Computed values

At the r2SCAN with half a core hole level, an O atom (neighbours Zn at 1.92 Å (which has 4 O), Zn at 1.98 Å (4 O), Zn at 1.98 Å (4 O), Zn at 1.99 Å (4 O)) in amorphous In-Zn oxide (In:Zn = 1:2) (defect-free, quenched sample 7, rearranged to a lower form, 1 eV broadening, energy scale calibrated to ZnO's measured peak) (remark: such values missed their lab check; a learned potential made the glass) shows an O K-edge absorption onset at a cross section of 0.25 Mb of 531.95 eV, an O K-edge XAS intensity-weighted average energy (IWAE, 528–548 eV) of 539.14 eV, a location of the 1st of 4 maxima in the O K-edge absorption cross-section of 534.3 eV, an absorption peak position E_peak at the O K edge (peak 2 of 4) of 537.7 eV, a position of the 3rd of 4 oxygen K-edge X-ray absorption peaks of 542.6 eV and a photon energy of the 4th of 4 absorption maxima at the oxygen K edge of 546.5 eV.
At the HISS level, O vacancy in amorphous In–Hf–O with a cation ratio In:Hf of 5:1 (E_F at the CBM, referenced to ½O2) (remark: a learned potential made the glass; not checked against measurements; some of its traps are shallow in r2SCAN, and may ionise in a larger cell) shows a SD of E_form over sites (charge state 0) of 0.55 eV.
According to transition-state theory on r2SCAN+rVV10, the Sb monomer on monolayer WS2 (remark: this method missed its lab check on barriers; the search for paths was incomplete; the prefactor is assumed, and may be tenfold off; only a scale, as the barrier is under 3 kT) has a site-to-site jump frequency per path along the easiest direction at 25 °C of 4.2e+12 s⁻¹, a site-to-site jump frequency per path along the easiest direction at 100 °C of 5.7e+12 s⁻¹, a site-to-site jump frequency per path along the easiest direction at 250 °C of 8.7e+12 s⁻¹ and a site-to-site jump frequency per path along the easiest direction at 400 °C of 1.2e+13 s⁻¹.
At the ωB97M-V/SMD//B3LYP-D4 level, In–P bond oxidation in In(OH)2(H2O)-PH2 (InP cluster model) by aqueous H2O2 (2 additional explicit water molecules, 1 M etchant, stepwise oxidation, alternative to the lowest pathway found) (remark: this method missed its lab check; probably too high, as this functional overestimates saddles with a long O-O bond; the metal has fewer neighbors than in many solids, so may react far more easily than its film; the metal may hold too few waters; ωB97M-V's barriers on metals are below measured ones) shows a Δ‡G at 25 °C (greatest increase from the reactants or any preceding local minimum) of 133.4 kJ/mol.